[r2SCAN+rVV10] AuInS2 (Ibam): nearest-neighbour bond length d(Au–S) = 2.32 Å, nearest-neighbour bond length d(In–S) = 2.50 Å
[r2SCAN+U] Li2MnCr(PO4)2 (P21/m): nearest-neighbour bond length d(P–O) = 1.52 Å, nearest-neighbour bond length d(Cr–O) = 2.03 Å, nearest-neighbour bond length d(Li–O) = 2.10 Å, nearest-neighbour bond length d(Mn–O) = 2.13 Å